Calculated properties

When N(CH3)2(ads) → CH3NCH2(ads) + H(ads) on the Rh(111) surface is calculated with harmonic transition-state theory on RPBE//rev-vdW-DF2, the log10 of the forward rate constant in s⁻¹ at 200 °C is 8.4, the log10 of the forward rate constant in s⁻¹ at 300 °C is 9.2, the log10 of the forward rate constant in s⁻¹ at 400 °C is 9.8 and the log10 of the reverse rate constant in s⁻¹ at 300 °C, per site at unit coverages is 6.6. When CCO(ads) → C2(ads) + O(ads) on the Ru(10-15) surface is calculated with harmonic transition-state theory on rev-vdW-DF2 (remark: this method missed its lab check on barriers), the log10 of the forward rate constant in s⁻¹ at 200 °C is 1.3, the log10 of the forward rate constant in s⁻¹ at 300 °C is 3.4, the log10 of the forward rate constant in s⁻¹ at 400 °C is 4.9 and the log10 of the reverse rate constant in s⁻¹ at 300 °C, per site at unit coverages is -5.3. When the reaction Ru(dmbd)* → Ru(CH3C(CH)C(CH2)CH3)* + H* on Ru/Si-terminated CsCl-type RuSi(110) (dmbd: 2,3-dimethylbutadiene) is calculated with harmonic transition-state theory on r2SCAN+rVV10//rev-vdW-DF2 (remark: the same calculation in rev-vdW-DF2 missed its lab check on barriers), the log10 of the forward rate constant in s⁻¹ at 200 °C is 2.7, the log10 of the forward rate constant in s⁻¹ at 300 °C is 4.5, the log10 of the forward rate constant in s⁻¹ at 400 °C is 5.8 and the log10 of the reverse rate constant in s⁻¹ at 300 °C, per site at unit coverages is 8.8. We ran harmonic transition-state theory on r2SCAN+rVV10//rev-vdW-DF2 on the reaction MoO2(C2H5)Cl* → MoO2Cl* + C2H5* on Mo(110) (remark: the same calculation in rev-vdW-DF2 missed its lab check on barriers; the barrier may be too low, as DFT didn't follow the whole path; an earlier saddle may be higher) and found that its log10 of the forward rate constant in s⁻¹ at 200 °C is 8.4, its log10 of the forward rate constant in s⁻¹ at 300 °C is 9.1, its log10 of the forward rate constant in s⁻¹ at 400 °C is 9.6 and its log10 of the reverse rate constant in s⁻¹ at 300 °C, per site at unit coverages is 5.8.